First-principles data

Compound, Symmetry, Functional, Formation enthalpy [eV atom⁻¹], experiment
La3GaO, "Pm-3m, No. 221", DFT (LDA), -1.55, -
PtNiSi2, "Pmn21, No. 31", MACE-MPA-0 (machine-learned potential), -0.58, -
YRhPtZn, F-43m, SevenNet-0 (machine-learned potential), -0.77, -
Au3SbSe4, "P-43m, No. 215", hybrid DFT (HSE06), 0.19, -
CrAl3Ga, "R-3m, No. 166", hybrid DFT (HSE06), 0.11, -
Rb3YCl6, "R-3, No. 148", r2SCAN+rVV10, -2.50, -
IrGe2, "I4/mcm, No. 140", PET-OMat-S (machine-learned potential), -0.19, -
CaSnS3, "Pnma, No. 62", PET-OMAD-S (machine-learned potential), -1.05, -
ScMo2B4, "Immm, No. 71", hybrid DFT (HSE06), -0.73, -
SnHf2SiO8, Immm, TM, -2.88, -
MoO3, P4/ncc, r2SCAN+rVV10, -2.07, "MoO3 (orthorhombic, Pnma): formation enthalpy -745 kJ/mol, or -1.93 eV/atom (298 K)"
ScGe2SbTe5, "Cm, No. 8", DFT (r2SCAN), -0.40, -